HSE06 hybrid DFT predicts that Zn2SnO4 (space group P4122) has a computed E_gap of 3.3 eV.
r2SCAN+rVV10 predicts that KNaTiBr6 (space group P312) has a mean atoms-in-molecules (AIM) basin volume for K of 22.1 Å³, a mean atoms-in-molecules (AIM) basin volume for Na of 9.3 Å³, a mean atoms-in-molecules (AIM) basin volume for Ti of 9.2 Å³ and a mean atoms-in-molecules (AIM) basin volume for Br of 40.6 Å³.
r2SCAN shifted to the HSE06 gap predicts that La2BiH3 (space group C2/m) has a computed energy difference ΔE (absorption onset minus band gap) of 0.24 eV, an energy at which direct absorption first reaches 10 per micrometre of 1.42 eV, an absorption coefficient at 589 nm from direct transitions of 34 per μm and a η_max of an ideal 0.5 μm thick solar cell (direct transitions only) of 23.6 %.
r2SCAN meta-GGA predicts that trigonal Ag1 Co1 H6 Na2 (space group P-3m1) has an electron mass m* in the basal (ab) plane of 0.68 m_0 and an electron effective mass along c of 0.50 m_0.